intermediate in the aqueous cleavage of the Si-O bond of Si(CH3)(OH)2-OSiH3 (a cluster model of a low-k organosilicate) by water (helped by NH3), 3 further explicit waters, etchant at 1 mol/L, associative path; at this point: adduct by B3LYP-D4/C-PCM => d(Si–O) for the bond to the leaving group 1.861 angstrom
amorphous In-Ga-Zn oxide (In:Ga:Zn = 4:1:1), O atom (bonded to 3 In and 1 Zn; 3.65 Å from the defect) at an O vacancy holding one H (charge -1; as H on metal; the missing O was bonded to 3 In and 1 Ga; nearest metals In at 1.6 Å, In at 1.7 Å, In at 2.5 Å, In at 3.3 Å and In at 3.4 Å) by LAK on r2SCAN geometries (remark: such values missed their lab check; a learned potential made the glass; it may ionize in a larger cell; metals trap two of the electrons, and in HSE06 such forms are almost never as stable as charge +1) => electric quadrupole coupling constant C_Q of the O-17 nucleus 2.33 MHz